Simulation summary

Crystal, Symmetry, Theory, Remark, Result
ordered W0.2Mo0.8Rh, P4/mmm, HSE06, -, elastic stiffness coefficient c33 541.6 GPa; elastic stiffness coefficient c44 206.7 GPa; ν (Hill average) 0.262
B4RuW, P-6m2, PBEsol, -, elastic stiffness coefficient c33 941.0 GPa; elastic stiffness coefficient c44 239.5 GPa; ν (Hill average) 0.220; longitudinal sound velocity vl (polycrystalline) 7.815 km/s; aggregate shear-wave velocity VS 4.685 km/s; θD from the mean sound velocity 739.5 K
PtTa2, I4/mcm, PBEsol, -, elastic stiffness coefficient c33 516.1 GPa; elastic stiffness coefficient c44 114.0 GPa; ν (Hill average) 0.310; longitudinal sound velocity vl (polycrystalline) 4.738 km/s; aggregate shear-wave velocity VS 2.486 km/s; θD from the mean sound velocity 320.1 K
TiAl8, I4/mmm, PBEsol, -, elastic stiffness coefficient c33 146.7 GPa; elastic stiffness coefficient c44 27.23 GPa; ν (Hill average) 0.398; longitudinal sound velocity vl (polycrystalline) 6.287 km/s; aggregate shear-wave velocity VS 2.590 km/s; θD from the mean sound velocity 345.8 K
Sc3RhNi2, P4/mmm, PBEsol, -, elastic stiffness coefficient c33 190.2 GPa; elastic stiffness coefficient c44 56.32 GPa; ν (Hill average) 0.320; longitudinal sound velocity vl (polycrystalline) 5.621 km/s; aggregate shear-wave velocity VS 2.889 km/s; θD from the mean sound velocity 385.9 K
Ni3AgAl2, P4/mmm, PBEsol, -, elastic stiffness coefficient c33 193.7 GPa; elastic stiffness coefficient c44 112.3 GPa; ν (Hill average) 0.329; longitudinal sound velocity vl (polycrystalline) 5.753 km/s; aggregate shear-wave velocity VS 2.907 km/s; θD from the mean sound velocity 420.6 K
Y3ZnGa3Ge2, P-62m, PBEsol, -, elastic stiffness coefficient c33 147.2 GPa; elastic stiffness coefficient c44 54.04 GPa; ν (Hill average) 0.276; longitudinal sound velocity vl (polycrystalline) 4.653 km/s; aggregate shear-wave velocity VS 2.588 km/s; θD from the mean sound velocity 319.1 K
Hf3Co2NiSi3, P3m1, PBEsol, -, elastic stiffness coefficient c33 212.1 GPa; elastic stiffness coefficient c44 89.22 GPa; ν (Hill average) 0.307; longitudinal sound velocity vl (polycrystalline) 5.148 km/s; aggregate shear-wave velocity VS 2.719 km/s; θD from the mean sound velocity 359.7 K
CGa2Mo2, P63/mmc, PBEsol, -, elastic stiffness coefficient c33 372.9 GPa; elastic stiffness coefficient c44 84.19 GPa; ν (Hill average) 0.268
ordered Hg0.25Zn0.75Se0.5Te0.5, R3m, PBEsol, -, elastic stiffness coefficient c33 97.45 GPa; elastic stiffness coefficient c44 18.31 GPa; ν (Hill average) 0.326
Zr5VRu4, P4/mmm, PBEsol, not the ground state; doubtful, elastic stiffness coefficient c33 306.7 GPa; elastic stiffness coefficient c44 67.34 GPa; ν (Hill average) 0.311; longitudinal sound velocity vl (polycrystalline) 5.679 km/s; aggregate shear-wave velocity VS 2.977 km/s; θD from the mean sound velocity 385.5 K
LaMgPdSi2, I-4m2, PBEsol, -, elastic stiffness coefficient c33 181.9 GPa; elastic stiffness coefficient c44 81.17 GPa; ν (Hill average) 0.240; longitudinal sound velocity vl (polycrystalline) 5.722 km/s; aggregate shear-wave velocity VS 3.349 km/s; θD from the mean sound velocity 415.7 K
ordered Cd0.5Hg0.5BeTe2, I-42m, r2SCAN, -, elastic stiffness coefficient c33 75.54 GPa; elastic stiffness coefficient c44 29.03 GPa; CdHg3Te4–CdBe3Te4 mixing energy (I-42m endmembers as reference) 30.62 meV/atom; ν (Hill average) 0.298; longitudinal sound velocity vl (polycrystalline) 3.605 km/s; aggregate shear-wave velocity VS 1.933 km/s
CaGe2PdPt, I-4m2, PBEsol, -, elastic stiffness coefficient c33 162.9 GPa; elastic stiffness coefficient c44 35.25 GPa; ν (Hill average) 0.395; longitudinal sound velocity vl (polycrystalline) 3.904 km/s; aggregate shear-wave velocity VS 1.624 km/s; θD from the mean sound velocity 206.7 K
Ba2S3Y, P-3m1, PBEsol, -, elastic stiffness coefficient c33 105.4 GPa; elastic stiffness coefficient c44 51.26 GPa; ν (Hill average) 0.261; longitudinal sound velocity vl (polycrystalline) 4.787 km/s; aggregate shear-wave velocity VS 2.723 km/s; θD from the mean sound velocity 300.8 K
C3Ge5, I-42m, GFN1-xTB (tight binding), -, elastic stiffness coefficient c33 196.1 GPa; elastic stiffness coefficient c44 86.81 GPa; frequency of the highest optical mode at Γ in the computed cell 538.5 cm-1; ν (Hill average) 0.252; Vickers hardness predicted by an empirical model 10.99 GPa; longitudinal sound velocity vl (polycrystalline) 6.333 km/s
Cu2NiPt, P4mm, PBEsol, -, elastic stiffness coefficient c33 218.1 GPa; elastic stiffness coefficient c44 122.0 GPa; ν (Hill average) 0.337; longitudinal sound velocity vl (polycrystalline) 4.853 km/s; aggregate shear-wave velocity VS 2.406 km/s; θD from the mean sound velocity 350.4 K
Mg6AuZn, I4/mmm, PBEsol, -, elastic stiffness coefficient c33 46.64 GPa; elastic stiffness coefficient c44 33.82 GPa; ν (Hill average) 0.347; longitudinal sound velocity vl (polycrystalline) 4.038 km/s; aggregate shear-wave velocity VS 1.954 km/s; θD from the mean sound velocity 241.6 K
InSc3Zn2, P4/mmm, PBEsol, -, elastic stiffness coefficient c33 105.6 GPa; elastic stiffness coefficient c44 71.93 GPa; ν (Hill average) 0.264; longitudinal sound velocity vl (polycrystalline) 5.073 km/s; aggregate shear-wave velocity VS 2.875 km/s; θD from the mean sound velocity 355.6 K
IrNb3Pt2, P4/mmm, PBEsol, -, elastic stiffness coefficient c33 468.4 GPa; elastic stiffness coefficient c44 160.1 GPa; ν (Hill average) 0.291; longitudinal sound velocity vl (polycrystalline) 5.360 km/s; aggregate shear-wave velocity VS 2.911 km/s; θD from the mean sound velocity 385.8 K
ordered Zr0.5Ti0.5Pd3, P63/mmc, PBEsol, -, elastic stiffness coefficient c33 350.8 GPa; elastic stiffness coefficient c44 77.77 GPa; frequency of the highest optical mode at Γ in the computed cell 224.8 cm-1; TiPd3–ZrPd3 mixing energy (P63/mmc endmembers as reference) 9.696 meV/atom; ν (Hill average) 0.301; longitudinal sound velocity vl (polycrystalline) 5.505 km/s
Cu2HfPd5, I4/mmm, PBEsol, -, elastic stiffness coefficient c33 229.3 GPa; elastic stiffness coefficient c44 115.4 GPa; ν (Hill average) 0.328; longitudinal sound velocity vl (polycrystalline) 4.909 km/s; aggregate shear-wave velocity VS 2.485 km/s; θD from the mean sound velocity 342.0 K
Ti4WRu3, P4/mmm, PBEsol, -, elastic stiffness coefficient c33 385.4 GPa; elastic stiffness coefficient c44 91.94 GPa; ν (Hill average) 0.304; longitudinal sound velocity vl (polycrystalline) 6.103 km/s; aggregate shear-wave velocity VS 3.237 km/s; θD from the mean sound velocity 441.8 K
AgNTi2Zr, P4/mmm, HSE06, -, elastic stiffness coefficient c33 362.2 GPa; elastic stiffness coefficient c44 83.82 GPa; ν (Hill average) 0.257